Computed values

Within HSE06, Zn4Be6Ge3Si7N20 in Pm is found to have a computed band gap of 4.70 eV.
Ca2La12PtTe13 in R-3 was studied in HSE06, where its computed band gap equals 0.00 eV.
BaBr2 in P-3m1 was studied in HSE06, where its computed band gap equals 5.45 eV.
Within HSE06, HfSSe3Zr in P3m1 is found to have a computed band gap of 1.05 eV.
Within r2SCAN+rVV10, KO4PdV in P-1 is found to have a computed band gap of 1.47 eV.
Ba17HgSb6(BO3)6 in P31m was studied in HSEsol, where its computed band gap equals 1.76 eV.
Within G0W0 with spin-orbit coupling, LiZnBeAlS4 in I-4 is found to have a computed band gap of 5.12 eV.
Within HSE06, carborundum in Pnnm is found to have a computed band gap of 3.24 eV. When SiC (α (mainly 6H), P63mc) is measured, the band gap is 2.86 eV (298 K).
Within DD-r2SCANH with spin-orbit coupling, CuLiSe4Y2 in P2/m is found to have a computed band gap of 2.13 eV.
Within HSE06, AlCa3P3 in Pnma is found to have a computed band gap of 1.55 eV.
Ba2BrP7 in P21/m was studied in r2SCAN, where its computed band gap equals 1.85 eV.
Within HSE06, LiZn2InTe4 in I-42m is found to have a computed band gap of 2.26 eV.
Within r2SCAN+rVV10, Hg8Mg7ReS8Se8 in R3m is found to have a computed band gap of 0.22 eV.
Within HSEsol, BaCu4O4Sr in I-4m2 is found to have a computed band gap of 2.84 eV.
Within r2SCANh, zinc-blende ruthenium mononitride (spin polarization neglected) is found to have a computed band gap of 0.00 eV.
ordered MgSe0.2S0.8 in R3m was studied in an optimally tuned hybrid with spin-orbit coupling, where its computed band gap equals 4.19 eV.
Within r2SCANh, NO27STa7Zn8 in P1 is found to have a computed band gap of 4.63 eV.
Within r2SCAN, BaKO6TaZr in F-43m is found to have a computed band gap of 3.18 eV.
Within HSE06, ZnBe2O3 in Cmc21 is found to have a computed band gap of 5.75 eV.
Within r2SCAN, Na2ZnNiO4 in P4122 is found to have a computed band gap of 1.19 eV.
ClFO3 in R3m was studied in HSE06, where its computed band gap equals 6.76 eV.
Within HSE06, Ag3As2Cs7I6Rb2 in R-3m is found to have a computed band gap of 2.32 eV.
BGaH4 in F-43m was studied in HSE06, where its computed band gap equals 4.38 eV.
Al2O7Si2 in P21/c was studied in r2SCAN, where its computed band gap equals 6.06 eV.